formula  symmetry  method  result  observed
AlV3C2N2  P-6m2  PBEsol+DMFT  calculated band gap 0.0 eV  -
Kr  P63/mmc  HSE06+BSE  binding energy of the lowest Q = 0 exciton 2.018 eV; spectral position of the lowest-energy bright exciton 6.629 eV; refractive index at 589 nm including excitonic effects 1.463  Kr (fcc, Fm-3m): exciton binding energy = 1.53 eV (Wannier series Rydberg, fitted for n >= 2); Kr (solid, Fm-3m): refractive index = 1.367 (at 589 nm, 67 K)